Computed values

The reaction HfBr4* → Hf vacancy + HfBr4(g) at a top Hf atom (originally bonded to 6 F; already out on the surface, 6.3 Å from its lattice site) on surface-fluorinated monoclinic HfO2(-111) (F coverage: 18.3 atoms/nm²) (for a reconstructed variant of the surface, lateral cell area 1.31 nm²) was studied in HSE06-D3(BJ)//r2SCAN+rVV10 (remark: not checked against measurements; a state may be metastable; the surface has many rebuilt forms, and lower ones may exist; the surface is metastable, as it has a lower form), where its energy required for desorption of the etch product equals 2.40 eV.